Computed values

At the HSE06 level, Li4Ti4Pt4AlGa3 (space group I4mm) (remark: doubtful: it includes the strain energy of another functional's geometry) shows an energy of mixing from LiTiPtGa and LiTiPtAl in the P4/nmm structure of 0.819 meV/atom.